Simulation summary

the reaction CHCHCH* + O* → CHCHC* + OH* on Rh(100) by harmonic transition-state theory on optB88-vdW//rev-vdW-DF2 (remark: the same calculation in rev-vdW-DF2 missed its lab check on barriers) -> lg(kf/s⁻¹) at 200 °C, site-normalised, unit coverages 4.6, lg(kf/s⁻¹) at 300 °C, site-normalised, unit coverages 6.0, lg(kf/s⁻¹) at 400 °C, site-normalised, unit coverages 6.9, log10 of the reverse rate constant in s⁻¹ at 300 °C, per site at unit coverages 8.6
reaction Mo(CH2CHCH2)Cp(CO)2* → MoCp(CO)2* + CH2CHCH2* on Mo(321) precovered with 10.8 NH per nm², 1.67 nm² cell by harmonic transition-state theory on r2SCAN+rVV10//rev-vdW-DF2 (remark: the same calculation in rev-vdW-DF2 missed its lab check on clean surfaces' barriers; an adsorbed state may be short-lived; it may split as it lands; only an estimate, as no saddle converged; may be too fast, as any rise to the separated fragments isn't counted) -> log10 of the forward rate coefficient in s⁻¹ at 200 °C -0.3, log10 of the forward rate coefficient in s⁻¹ at 300 °C 1.9, log10 of the forward rate coefficient in s⁻¹ at 400 °C 3.4
reaction IrCp(CO)2* → IrCp(CO)* + CO* on Ir(100) by harmonic transition-state theory on optB88-vdW//rev-vdW-DF2 (remark: the same calculation in rev-vdW-DF2 missed its lab check on barriers; an adsorbate's ring lies on the surface, and has nearly left its metal; it probably has a faster way to split; no saddle, as the path falls straight to the products) -> log10 of the forward rate coefficient in s⁻¹ at 200 °C 11.8, log10 of the forward rate coefficient in s⁻¹ at 300 °C 11.9, log10 of the forward rate coefficient in s⁻¹ at 400 °C 12.1, log10 of the reverse rate constant in s⁻¹ at 300 °C, per site at unit coverages 7.4